LaCrCl2F4 (I4/mmm), magnetic moments reversed on every other (101) plane
functional: r²SCAN+rVV10
max. atomic spin moment ms: 2.531 Bohr magnetons
ΔE vs. ferromagnetic start: -1.34 meV per Cr atom